Crystal; Symmetry; Case; Method; Remark; Bader charge of W (ground state) [e]
HfZrO4; Pc, no. 7; Ga_Hf–W_Hf pair, polar orthorhombic phase, Hf and Zr in alternate (001) planes, charge +1, atom: W with 7 O at 1.84 to 2.23 Å, part of the defect; r2SCAN; -; 3.07
W(110)/monoclinic HfO2(010)/W(110) stack; -; "W atom (bonded to 10 W at 2.64 to 3.15 Å and 1 Hf at 3.18 Å; 3.8 Å from the defect's centre; in the electrode's outer plane) at C on O's site (1.4 Å outside the electrode's outer plane) in a stack"; r2SCAN; "one small model of the interface; atoms move off their sites"; -0.29